formula & symmetry & case & functional & remark & result \\
\hline
β-Ga₂O₃ & - & As_Ga, octahedral Ga site, neutral charge state, defect concentration 1 × 10²⁰ cm⁻³ & r²SCAN + T-matrix and Boltzmann transport & this method missed its lab check; the longest shear waves are probably too slow & average rate of phonon scattering by defects at 1 THz 0.14 ns⁻¹ \\
adsorbate-free Ta(110) surface & - & ordered monolayer of the thiol C12H26S (R-SH → RS* + ½ H2, R = dodecyl), molecules packed at 3.72 per nm², 2 to a cell & optB88-vdW on rev-vdW-DF2 geometries & not checked against measurements; noisy by about 0.05 eV & work function of the bare surface 4.99 eV \\
BaPd₂Sb₂ & I4/mmm & crystal structure from r2SCAN & HSE06 hybrid DFT & without dispersion, so weakly bound layers or chains may lie too far apart & Fermi velocity averaged over the Fermi surface 8.93 ×10⁵ m/s \\
W substituting for Ni at the Σ3 (112)[11̄0] symmetric tilt grain boundary in NiAl with the CsCl structure & - & substitutional at a Ni site 2.4 Å from the GB plane, one solute per 0.80 nm² & r2SCAN meta-GGA & not checked against measurements & solute binding energy relative to a substitutional site in bulk NiAl, negative if bound -0.17 eV \\